First-principles data

Q: What does r2SCAN+rVV10 give for K2Ge3Te5 (C2/m, #12)?
A: The hole effective mass m_h* at 6° from [001] is 0.39 m0, the b-axis hole effective mass is 0.64 m0 and the valence-band hole effective mass at an angle of 6° to the reciprocal axis a* is 5.0 m0.

Task: estimate the r2SCAN+rVV10 result for C3H6MnN4O4 (Pca21).
Answer: b-axis hole effective mass 48 m0

Task: estimate the DFT (r2SCAN) result for LiSr3As2H (Pnma, #62).
Answer: b-axis hole effective mass 0.29 m0, a-axis hole mass m_h,a 11 m0 and hole effective mass along the c axis 13 m0

Q: What does DFT (r2SCAN) give for NaLi2TlCl6 (R3, #146)?
A: The m_h (∥ ab) is 4.7 m0 and the hole effective mass along the c axis is 6.0 m0.